At the RPBE//rev-vdW-DF2 level, the reaction CH3CH2OH* → CH2CH2OH* + H* on Rh(111) precovered with 1.9 (Cp) per nm² (1.57 nm² cell) (remark: any barrier to entering the layer is left out) shows an ETS relative to the gas-phase reactant of 1.29 eV. At the ωB97M-V/SMD//B3LYP-D4 with no outer waters level, the ligand exchange reaction [CuI(H2O)4]⁺ + I⁻ → [CuI2(H2O)3] + H2O in water (remark: this method missed its lab check; the method's mean absolute error on like measurements is 9.3 log units) shows a log K for binding at 25 °C of 5.1 and a standard Gibbs energy of reaction (ΔrG°) at 25 °C of -28.9 kJ/mol. According to DFT-PBEsol, charge-compensated La-doped HfO2, space group Pbcn (No. 60), 6.25% cation-site doping, 1.56% of O sites vacant (lattice-matched to the polar phase's (111) plane under +3% biaxial strain, own minimum-energy orientation, cation disorder from a single Hf30La2O63 SQS) (remark: not checked against measurements) has a pseudocubic short-axis length of 5.060 Å, a bpc (apc ≤ bpc ≤ cpc) of 5.232 Å and a maximum pseudocubic lattice parameter of 5.545 Å. At the r²SCAN-D4//ωB97X-D3(BJ) level, the encounter complex of Pt(CH3)2(CO)2 and SiHCl preceding the gas-phase insertion that yields Pt(SiHClCH3)(CH3)(CO)2 (multiplicity: singlet) (remark: not checked against measurements) shows a H_rel (298 K, separated reactants as zero) of -84.5 kJ/mol. At the PBE0-D3(BJ)//ωB97X-D3(BJ) level, gaseous MnCp(CO)(N2) (name: carbonyl(cyclopentadienyl)(dinitrogen)manganese) (remark: not checked against measurements) shows a VDE (anion) of 1.03 eV. At the r²SCAN-D4/SMD//B3LYP-D4 level, Si-H bond scission in SiH(SiH3)2-H by OH⁻ and N(CH3)4⁺ in aqueous solution (model of silicon) (reactants plus 3 explicit H2O, preformed etchant complex conc. 1 M, associative mechanism) (remark: this method missed its lab check; rough, as its top isn't a saddle) shows a log10 of the pseudo-first-order Eyring rate constant per bond in s⁻¹ at 25 °C and 1 mol/L preassociated etchant of 0.6. At the rev-vdW-DF2 level, atomic H adsorbed on Ir(211) precovered with 1.6 (MeCp) per nm² (1.82 nm² cell) (remark: this method missed its lab check on clean surfaces) shows a formation energy referenced to gas-phase H2 of -0.76 eV. At the G0W0@ωB97X-D3(BJ)//ωB97X-D3(BJ) level, gaseous GaF(OH)2 (name: fluorodihydroxogallium) shows a binding energy of occupied level 1, counted from the highest, with levels of like energy grouped of 12.3 eV.